Calculated properties

Crystal  Case  Method  Shortest adsorbate–surface N–Cu distance [Å]
NH3 adsorbed on bare Cu(100)  coverage 0.99 per nm², intact  rev-vdW-DF2  2.09